Computed values

Q: What does AM05+U give for Au3VSe4 in P-43m?
A: The volume per atom is 26.8 Å³ per atom.

Task: estimate the r2SCAN meta-GGA result for the (001) surface of Y5GeTe4 in I4/m (12.0 Å film).
Answer: nearest-neighbor distance averaged over all atoms 2.921 angstrom, vertical distance between the film's topmost and bottommost nuclei 9.656 angstrom and smallest interatomic separation 2.780 angstrom

Task: estimate the PET-MAD-S 1.6 (machine-learned potential) result for Nb5Mo4 in I4/mmm.
Answer: volume per atom 17.1 Å³ per atom

Q: What does DFT (PBEsol) give for Ti substituting for In in InGa3As2Sb2 in C2 (1 in 4)?
A: The substitution energy is 0.66 eV.